Simulation summary

Crystal, Symmetry, Theory, Result
triclinic CuRbI2Br6, "P-1, triclinic", r2SCAN+rVV10, first-neighbor distance r(Cu–Br) 2.32 angstrom; first-neighbor distance r(I–Br) 2.62 angstrom; first-neighbor distance r(Rb–Br) 3.49 angstrom
monoclinic lithium rhodium neptunium selenide Li3Rh2NpSe6, "C2/m, monoclinic", DFT (r2SCAN), largest spin magnetic moment in an atom-centered sphere 3.51 μB
rhombohedral indium chromium oxide In3CrO6, "R-3, rhombohedral", hybrid DFT (HSE06), magnitude of the largest Cr magnetic moment within atomic spheres 2.50 μB
tetragonal lanthanum iron oxide LaFeO4, "I4_1/amd, tetragonal", r2SCAN+U, C11 171 GPa; C12 26.3 GPa; C13 82.0 GPa; C33 286 GPa; C44 28.3 GPa; C66 4.3 GPa